WPt2Ni [I4/mmm], on the lattice of WRu2Ni / HSE06 hybrid DFT / lowest zone-centre optic mode frequency (negative when imaginary): 134.2 cm-1
Sc₄CSeS₂ [P2/m, monoclinic] / DFT-LDA / N(E) within ~0.2 eV of EF: 0.350 states/eV per atom
AgNi₂VS₄ [P4̄2m, tetragonal], ε_[110] = +2.4%, uniaxial / MACE-MPA-0 (machine-learned potential) / strain energy: 1.582 meV/atom / uniaxial stress σ (positive in tension): 1.081 GPa
Ge2Si3C3 [P3m1] / MS-PBEl / computed Eg: 0.00 eV
Heusler MnPd₂Ge [Fm3̄m, cubic] / r2SCAN+rVV10 / net magnetization: 1.07 Bohr magnetons per atom [measured: saturation moment per atom = 0.8 μB (L21, spontaneous magnetisation at 4.2 or 5 K)]
K₂AgSbO₄ [I4̄, tetragonal], +1% biaxial strain parallel to (001) / DFT (PBEsol) / strain energy: 0.743 meV/atom / mean biaxial stress (tension positive): 0.684 GPa
Ga3PAsSb [Imm2] / HSEsol / computed smallest valence-to-conduction band gap at the same k-point: 1.021 eV
Mg₂Zn₃O₅ [R3̄m, rhombohedral] / PET-MAD-S 1.6 (machine-learned potential) / volume: 9.6 A^3/atom
VFe4AlSn2 [R-3m] / r2SCAN meta-GGA / formation energy: 0.18 eV per atom
WRu2Ga [P4/mmm] / r2SCAN meta-GGA / in-plane ρλ product: 6.395 10⁻¹⁶ Ω m² / out-of-plane (c-axis) ρλ product: 51.51 10⁻¹⁶ Ω m²
rutile VO₂, under an applied pressure of 10 GPa / DFT (PBEsol) (remark: without LO-TO splitting) / highest-frequency Γ mode without LO–TO splitting: 747 cm-1 [measured: VO2 (low-temperature phase, P21/c) at ambient pressure: highest zone-centre phonon = 710 cm⁻¹ (infrared-active, E perpendicular to a_m, infrared spectroscopy)]
MgGa2Se3Te [P1] / SCAN+rVV10 / hole effective mass (harmonic mean over directions): 0.398 m0
alpha-TiPt / r2SCAN meta-GGA / formation energy: -1.01 eV per atom
CsRb₃O₄ [C2, monoclinic] / r2SCAN meta-GGA / frequency of the highest optical mode at Γ in the computed cell: 827.2 cm-1 / CsO–RbO mixing energy (Cmce endmembers as reference): 4.639 meV/atom
Lu₂SnN [R3̄m, rhombohedral] / HSE06 hybrid DFT (remark: doubtful: it includes the strain energy of another functional's geometry) / formation energy: -1.21 eV per atom
Ti₄MoWAl₆ [C2/m, monoclinic], ε_[010] = -0.8%, uniaxial / PET-OMat-S (machine-learned potential) / volume: 15.8 A^3/atom